crystal & case & functional & remark & result \\
\hline
gaseous Mg(EtCp)2 & name: bis(ethylcyclopentadienyl)magnesium & binary-encounter-Bethe (BEB) theory on Hartree-Fock orbitals with an ωB97M-V threshold & this method missed its lab check & total electron ionization (EI) cross-section maximum 34.3 Å² \\
gaseous PO2I & name: iododioxophosphorus & binary-encounter-Bethe (BEB) theory on G0W0 levels//ωB97X-D3(BJ) & this method missed its lab check & total electron ionization (EI) cross-section maximum 10.2 Å² \\
gaseous SnCl3(NMe2) & name: trichloro(dimethylamido)tin & binary-encounter-Bethe (BEB) theory on G0W0 levels//ωB97X-D3(BJ) & this method missed its lab check & total electron ionization (EI) cross-section maximum 21.7 Å² \\
gaseous Ta(OH)4 & name: tetrahydroxotantalum & binary-encounter-Bethe (BEB) theory on G0W0 levels//ωB97X-D3(BJ) & not checked against measurements & total electron ionization (EI) cross-section maximum 13.6 Å²; peak position of the electron-impact ionization cross section 86 eV \\
gaseous SiH2(NEt2) & name: (diethylamido)dihydridosilicon & binary-encounter-Bethe (BEB) theory on Hartree-Fock orbitals with an ωB97M-V threshold & this method missed its lab check & total electron ionization (EI) cross-section maximum 16.8 Å² \\
gaseous Al(OEt)3 & name: triethoxoaluminium & binary-encounter-Bethe (BEB) theory on Hartree-Fock orbitals with an ωB97M-V threshold & this method missed its lab check & total electron ionization (EI) cross-section maximum 22.7 Å² \\
gaseous Si(OH)(OtBu) & name: (tert-butoxo)(hydroxo)silicon & binary-encounter-Bethe (BEB) theory on Hartree-Fock orbitals with an ωB97M-V threshold & this method missed its lab check & total electron ionization (EI) cross-section maximum 16.3 Å² \\
gaseous BaI2 & name: barium diiodide & binary-encounter-Bethe (BEB) theory on Hartree-Fock orbitals with an ωB97M-V threshold & this method missed its lab check; too low, as an outer core shell is left out & total electron ionization (EI) cross-section maximum 17.4 Å² \\
gaseous Pd(PF3)3 & name: tris(trifluorophosphine)palladium & binary-encounter-Bethe (BEB) theory on G0W0 levels//ωB97X-D3(BJ) & not checked against measurements & total electron ionization (EI) cross-section maximum 23.7 Å²; peak position of the electron-impact ionization cross section 104 eV \\
gaseous WO2F2 & name: difluorodioxotungsten & binary-encounter-Bethe (BEB) theory on G0W0 levels//ωB97X-D3(BJ) & not checked against measurements & total electron ionization (EI) cross-section maximum 9.15 Å²; peak position of the electron-impact ionization cross section 105 eV \\
gaseous BEtCl & name: chloro(ethyl)boron & binary-encounter-Bethe (BEB) theory on Hartree-Fock orbitals with an ωB97M-V threshold & this method missed its lab check & total electron ionization (EI) cross-section maximum 10.5 Å² \\
gaseous C2H5Br & name: bromoethane & binary-encounter-Bethe (BEB) theory on Hartree-Fock orbitals with an ωB97M-V threshold & this method missed its lab check & total electron ionization (EI) cross-section maximum 9.75 Å² \\
gaseous FeCl(CO)4 & name: tetracarbonylchloroiron & binary-encounter-Bethe (BEB) theory on G0W0 levels//ωB97X-D3(BJ) & not checked against measurements & total electron ionization (EI) cross-section maximum 18.7 Å²; peak position of the electron-impact ionization cross section 94 eV \\
gaseous WSCl & name: chlorosulfidotungsten & binary-encounter-Bethe (BEB) theory on G0W0 levels//ωB97X-D3(BJ) & not checked against measurements & total electron ionization (EI) cross-section maximum 13.1 Å²; peak position of the electron-impact ionization cross section 62 eV \\
gaseous GaF3(SMe2) & name: (dimethyl sulfide)trifluorogallium & binary-encounter-Bethe (BEB) theory on Hartree-Fock orbitals with an ωB97M-V threshold & this method missed its lab check & total electron ionization (EI) cross-section maximum 13.1 Å² \\
gaseous Pt(vtms)(CO)2 & name: dicarbonyl(vinyltrimethylsilane)platinum & binary-encounter-Bethe (BEB) theory on Hartree-Fock orbitals with an ωB97M-V threshold & not checked against measurements & total electron ionization (EI) cross-section maximum 27.0 Å²; peak position of the electron-impact ionization cross section 78 eV \\
gaseous Sb(NCO)3 & name: tris(isocyanato)antimony & binary-encounter-Bethe (BEB) theory on G0W0 levels//ωB97X-D3(BJ) & this method missed its lab check & total electron ionization (EI) cross-section maximum 17.2 Å² \\
gaseous Ga(NCO)2 & name: bis(isocyanato)gallium & binary-encounter-Bethe (BEB) theory on Hartree-Fock orbitals with an ωB97M-V threshold & this method missed its lab check & total electron ionization (EI) cross-section maximum 10.4 Å² \\
gaseous Si(O)H(OH) & name: hydrido(hydroxo)oxosilicon & binary-encounter-Bethe (BEB) theory on G0W0 levels//ωB97X-D3(BJ) & this method missed its lab check & total electron ionization (EI) cross-section maximum 6.78 Å² \\
gaseous SnMe(OH)2 & name: dihydroxo(methyl)tin & binary-encounter-Bethe (BEB) theory on G0W0 levels//ωB97X-D3(BJ) & this method missed its lab check & total electron ionization (EI) cross-section maximum 11.3 Å² \\
gaseous Al(vinyl)Cl2 & name: dichloro(vinyl)aluminium & binary-encounter-Bethe (BEB) theory on Hartree-Fock orbitals with an ωB97M-V threshold & this method missed its lab check & total electron ionization (EI) cross-section maximum 13.2 Å² \\
gaseous FeCp & name: (cyclopentadienyl)iron & binary-encounter-Bethe (BEB) theory on G0W0 levels//ωB97X-D3(BJ) & not checked against measurements; a ground state's spin is unsure & total electron ionization (EI) cross-section maximum 15.6 Å²; peak position of the electron-impact ionization cross section 75 eV \\
gaseous RuCpMe(CO) & name: carbonyl(cyclopentadienyl)(methyl)ruthenium & binary-encounter-Bethe (BEB) theory on G0W0 levels//ωB97X-D3(BJ) & not checked against measurements & total electron ionization (EI) cross-section maximum 25.4 Å²; peak position of the electron-impact ionization cross section 74 eV \\
gaseous Zr(OEt)2 & name: diethoxozirconium & binary-encounter-Bethe (BEB) theory on G0W0 levels//ωB97X-D3(BJ) & not checked against measurements; a ground state's spin is unsure; spin-contaminated & total electron ionization (EI) cross-section maximum 21.6 Å²; peak position of the electron-impact ionization cross section 72 eV \\
gaseous Ir(dmae) & name: (2-dimethylaminoethoxo)iridium & binary-encounter-Bethe (BEB) theory on G0W0 levels//ωB97X-D3(BJ) & not checked against measurements & total electron ionization (EI) cross-section maximum 26.6 Å²; peak position of the electron-impact ionization cross section 70 eV \\
gaseous CF2Cl2 & name: dichlorodifluoromethane & binary-encounter-Bethe (BEB) theory on G0W0 levels//ωB97X-D3(BJ) & this method missed its lab check & total electron ionization (EI) cross-section maximum 9.92 Å² \\
gaseous AlHFCl & name: chlorofluorohydridoaluminium & binary-encounter-Bethe (BEB) theory on Hartree-Fock orbitals with an ωB97M-V threshold & this method missed its lab check & total electron ionization (EI) cross-section maximum 6.73 Å² \\
gaseous W(CF3)F5 & name: pentafluoro(trifluoromethyl)tungsten & binary-encounter-Bethe (BEB) theory on G0W0 levels//ωB97X-D3(BJ) & not checked against measurements & total electron ionization (EI) cross-section maximum 14.6 Å²; peak position of the electron-impact ionization cross section 118 eV \\
gaseous Te(NHMe)2 & name: bis(methylamido)tellurium & binary-encounter-Bethe (BEB) theory on Hartree-Fock orbitals with an ωB97M-V threshold & this method missed its lab check & total electron ionization (EI) cross-section maximum 15.2 Å² \\
gaseous InCl2(hmds) & name: (bis(trimethylsilyl)amido)dichloroindium & binary-encounter-Bethe (BEB) theory on Hartree-Fock orbitals with an ωB97M-V threshold & this method missed its lab check & total electron ionization (EI) cross-section maximum 33.6 Å² \\
gaseous AgCp & name: (cyclopentadienyl)silver & binary-encounter-Bethe (BEB) theory on G0W0 levels//ωB97X-D3(BJ) & not checked against measurements & total electron ionization (EI) cross-section maximum 19.3 Å²; peak position of the electron-impact ionization cross section 72 eV \\
gaseous GeOBr2 & name: dibromooxogermanium & binary-encounter-Bethe (BEB) theory on G0W0 levels//ωB97X-D3(BJ) & this method missed its lab check & total electron ionization (EI) cross-section maximum 12.6 Å² \\